First-principles data

harmonic transition-state theory on RPBE//rev-vdW-DF2 predicts that the elementary step O₂* → 2O* on Rh(111) in the presence of 9.9 CO* per nm² (A = 1.01 nm²) (remark: the reactant is unbound in this method, so this means little) has a log10 of the forward rate constant in s⁻¹ (200 °C) of 10.8, a log10 of the forward rate constant in s⁻¹ (300 °C) of 11.2 and a log10 of the forward rate constant in s⁻¹ (400 °C) of 11.4.

harmonic transition-state theory on RPBE//rev-vdW-DF2 predicts that the reaction Ru(cyclo[CH2CHCHCHCHCH])* → Ru* + cyclo[CH2CHCHCHCHCH]* on Ru(0001) precovered with 3.9 CO per nm² (1.02 nm² cell) (remark: DFT didn't follow the whole path) has a log10 of the forward rate constant in s⁻¹ (200 °C) of -5.1, a log10 of the forward rate constant in s⁻¹ (300 °C) of -2.2, a log10 of the forward rate constant in s⁻¹ (400 °C) of -0.1 and a log10 of the backward rate constant in s⁻¹ (300 °C, per site at unit coverages) of 1.5.

harmonic transition-state theory on r²SCAN+rVV10//rev-vdW-DF2 gives the dissociation of adsorbed NH₂NH into adsorbed NH₂N and H on Ir(100) (remark: the same calculation in rev-vdW-DF2 missed its lab check on barriers) a log10 of the forward rate constant in s⁻¹ (200 °C) of 3.5, a log10 of the forward rate constant in s⁻¹ (300 °C) of 5.4, a log10 of the forward rate constant in s⁻¹ (400 °C) of 6.8 and a log10 of the backward rate constant in s⁻¹ (300 °C, per site at unit coverages) of 1.7.